Calculated properties

According to DFT (r2SCAN), an O atom (bonded to 2 In and 2 Zn; 3.50 Å from the defect) at interstitial H (charge +1; as a hydroxyl; nearest metals Zn at 2.4 Å, Zn at 2.5 Å, In at 2.7 Å, Ga at 3.5 Å and In at 3.6 Å) in low-density amorphous InGaZnO$_4$ (5.24 g/cm³) (remark: such values missed their lab check; a learned potential made the glass) has a ¹⁷O quadrupolar coupling constant C_Q of 1.74 MHz and an EFG asymmetry parameter η of 0.62. At the HSE06 on r2SCAN geometries level, an O atom (bonded to 4 In; 3.28 Å from the defect) at interstitial H (charge +1; as a hydroxyl; nearest metals Zn at 2.5 Å, Ga at 2.5 Å, In at 2.6 Å, Ga at 2.7 Å and In at 2.8 Å) in amorphous phase of In-Ga-Zn-O with 2:1:1 cation stoichiometry (remark: such values missed their lab check; a learned potential made the glass) shows a ¹⁷O quadrupolar coupling constant C_Q of -3.18 MHz.